Calculated properties

TeO3 (R-3c); r2SCAN; ε<sub>elec</sub> from r2SCAN: 4.54
Ba2LuTaO6 (Fm-3m); r2SCAN; ε<sub>elec</sub> from r2SCAN: 4.35